Within r2SCAN+rVV10 on r2SCAN geometries, a single Ga interstitial in amorphous SiOₓ, x = 1.75 (averaged over the lowest-energy site in each cell) (remark: not checked against measurements; the glass is a bond-switching model) is found to have a transition level above valence band (+1/0) of 2.89 eV.